Computed values

- Ag2CdGeSSe3 (Amm2): PET-OMAD-S (machine-learned potential) bulk modulus K 56 GPa